Calculated properties

We ran PBE on Al5NP2As2 (R3m) (on the lattice of Ga5NP2As2) and found that its mean distance to the nearest neighbour is 2.279 Å and its mean distance from the Al site to its first shell of neighbours is 2.349 Å.
When InGa3O6 (Cm) is calculated with LAK, the electron effective mass is 0.23 m_e.